Simulation summary

With r2SCAN, we obtain for a Zn atom (bonded to 4 O; 3.46 Å from the defect) at an O vacancy (charge +2; the missing O was bonded to 1 In and 2 Ga; nearest metals Ga at 1.9 Å, Ga at 2.2 Å, In at 2.7 Å, Ga at 3.2 Å and Zn at 3.5 Å) in amorphous InGaZnO4 of low density (5.24 g/cm³) (remark: not checked against measurements; a learned potential made the glass; without the cell's charged background, about 0.2 eV higher per unit of positive charge; with the core hole its sign may differ) an initial-state Zn 1s binding-energy shift (relative to its element's mean in the defect-free film) of 0.04 eV and an initial-state Zn 1s binding-energy shift (relative to the same atom without the defect) of -0.01 eV.
With r2SCAN, we obtain for a Zn atom (bonded to 4 O; 3.77 Å from the defect) at an O vacancy (charge +2; the missing O was bonded to 4 Zn; nearest metals Zn at 2.1 Å, Zn at 2.5 Å, Zn at 2.6 Å, Zn at 2.7 Å and Zn at 3.7 Å) in amorphous In-Zn oxide (In:Zn = 1:5) (remark: not checked against measurements; a learned potential made the glass; includes a lasting rearrangement of the glass; without the cell's charged background, about 0.2 eV higher per unit of positive charge; with the core hole its sign may differ) an initial-state Zn 1s binding-energy shift (relative to its element's mean in the defect-free film) of 1.18 eV and an initial-state Zn 1s binding-energy shift (relative to the same atom without the defect) of 0.23 eV.
Calculations on a Zn atom (bonded to 4 O; 3.30 Å from the defect) at an O vacancy (charge 0; the missing O was bonded to 4 Zn; nearest metals Zn at 1.5 Å, Zn at 1.8 Å, Zn at 1.9 Å, Zn at 2.8 Å and Zn at 3.3 Å) in amorphous InGaZnO_x (In/Ga/Zn molar ratio 1/1/4) with r2SCAN (remark: not checked against measurements; a learned potential made the glass; with the core hole its sign may differ) yield an initial-state Zn 1s binding-energy shift (relative to its element's mean in the defect-free film) of 0.03 eV and an initial-state Zn 1s binding-energy shift (relative to the same atom without the defect) of -0.38 eV.
Calculations on a Zn atom (bonded to 4 O; to 5 O without the defect; 3.42 Å from the defect) at interstitial H (charge -1; as a hydroxyl; nearest metals Zn at 2.3 Å, In at 2.6 Å, In at 2.8 Å, Zn at 2.9 Å and In at 2.9 Å) in amorphous InGaZnO_x (In/Ga/Zn molar ratio 5/1/6) with r2SCAN (remark: not checked against measurements; a learned potential made the glass; it may ionize in a larger cell; metals trap two of the electrons, and in HSE06 such forms are almost never as stable as charge +1; without the cell's charged background, about 0.2 eV higher per unit of positive charge; with the core hole its sign may differ) yield an initial-state Zn 1s binding-energy shift (relative to its element's mean in the defect-free film) of 0.40 eV and an initial-state Zn 1s binding-energy shift (relative to the same atom without the defect) of 0.30 eV.